First-principles data

r²SCAN+U, by a search for non-collinear orders gives rhombohedral Rh2GaFe3O9 (R-3c) a net moment with spins free to turn of 0.00 μB per formula unit. r²SCAN+U, by a search for non-collinear orders gives orthorhombic MoScMnO4 (Imma) a net moment with spins free to turn of 0.00 μB per formula unit. r²SCAN, by a search for non-collinear orders predicts that tetragonal Mn3ZnO4 (I-42m) has a net moment with spins free to turn of 0.00 μB per formula unit. r²SCAN+U, by a search for non-collinear orders predicts that hexagonal Mn5Zn3O8 (P63mc) has a net moment with spins free to turn of 2.51 μB per formula unit. r²SCAN+U, by a search for non-collinear orders predicts that rhombohedral MoFeO3 (R-3) has a net moment with spins free to turn of 0.00 μB per formula unit. r²SCAN+U, by a search for non-collinear orders gives cubic Re4Cu3CaO12 (Im-3) a net moment with spins free to turn of 0.00 μB per formula unit. r²SCAN+U, by a search for non-collinear orders predicts that cubic Ni2TiO4 (nickel orthotitanate) (Fd-3m) has a net moment with spins free to turn of 4.00 μB per formula unit. LDA, by a search for non-collinear orders predicts that Mn2AlGe (I4/mmm) has a net moment with spins free to turn of 0.00 μB per formula unit. r²SCAN+rVV10, by a search for non-collinear orders predicts that hexagonal BiMnO3 (bismuth manganite) (P63cm) has a net moment with spins free to turn of 0.00 μB per formula unit. r²SCAN, by a search for non-collinear orders predicts that monoclinic Ir3MnBa3O14 (Cm) has a net moment with spins free to turn of 0.78 μB per formula unit. r²SCAN+U, by a search for non-collinear orders predicts that Ca2MnOsO6 (P21/c) has a net moment with spins free to turn of 0.00 μB per formula unit. r²SCAN+U, by a search for non-collinear orders gives Fe4Sc2O9 (R-3c) a net moment with spins free to turn of 3.30 μB per formula unit. r²SCAN+U, by a search for non-collinear orders gives Li2CuFeRh4O9 (P-6m2) a net moment with spins free to turn of 0.00 μB per formula unit. r²SCAN+U, by a search for non-collinear orders gives orthorhombic TiGaIn3Fe6MnO18 (Pnn2) a net moment with spins free to turn of 3.56 μB per formula unit. r²SCAN+U+rVV10, by a search for non-collinear orders gives triclinic Tc3FeMnCu2LaO12 (P1) a net moment with spins free to turn of 0.00 μB per formula unit. r²SCAN, by a search for non-collinear orders predicts that D019 GaMn3 has a net moment with spins free to turn of 0.00 μB per formula unit. r²SCAN+U, by a search for non-collinear orders gives cubic Sc2MnO4 (Fd-3m) a net moment with spins free to turn of 0.00 μB per formula unit. r²SCAN+U, by a search for non-collinear orders predicts that monoclinic MoFe2O6 (C2) has a net moment with spins free to turn of 0.00 μB per formula unit. r²SCAN+U, by a search for non-collinear orders gives CaMn3Tc4O12 (Im-3) a net moment with spins free to turn of 10.32 μB per formula unit. r²SCAN, by a search for non-collinear orders predicts that orthorhombic Ru3FeMg3Sb2TeO20 (Cmm2) has a net moment with spins free to turn of 3.32 μB per formula unit. r²SCAN+U, by a search for non-collinear orders gives Ca2Cu3Mn3Ti2Tc6O24 (R-3) a net moment with spins free to turn of 9.06 μB per formula unit. r²SCAN+U, by a search for non-collinear orders predicts that hexagonal MnO (manganese(II) oxide) (P-6m2) has a net moment with spins free to turn of 0.00 μB per formula unit. r²SCAN+U, by a search for non-collinear orders gives WMoO4 (Cmmm) a net moment with spins free to turn of 4.00 μB per formula unit. r²SCAN+U, by a search for non-collinear orders predicts that rhombohedral ReMo2Ba4O12 (R-3m) has a net moment with spins free to turn of 0.00 μB per formula unit. r²SCAN+U, by a search for non-collinear orders predicts that rhombohedral CuFeO2 (cuprous ferrite) (R3c) has a net moment with spins free to turn of 0.00 μB per formula unit. r²SCAN+rVV10, by a search for non-collinear orders predicts that cubic Ru2Sc2Hg3BaO12 (Pn-3) has a net moment with spins free to turn of 0.00 μB per formula unit. r²SCAN+U, by a search for non-collinear orders predicts that monoclinic MnLaSrSbO6 (Pc) has a net moment with spins free to turn of 0.00 μB per formula unit. r²SCAN, by a search for non-collinear orders gives Ca4Fe5VO14 (Pma2) a net moment with spins free to turn of 2.22 μB per formula unit. r²SCAN+U, by a search for non-collinear orders gives triclinic Nb2Cu3O8 (P-1) a net moment with spins free to turn of 0.00 μB per formula unit. r²SCAN+U, by a search for non-collinear orders predicts that cubic Mn3SrO4 (P-43m) has a net moment with spins free to turn of 0.00 μB per formula unit. r²SCAN+U, by a search for non-collinear orders gives cubic V10Ti3O16 (Pm-3n) a net moment with spins free to turn of 0.00 μB per formula unit. r²SCAN, by a search for non-collinear orders predicts that cubic Os2Al2SrBa3O12 (Pn-3m) has a net moment with spins free to turn of 0.00 μB per formula unit.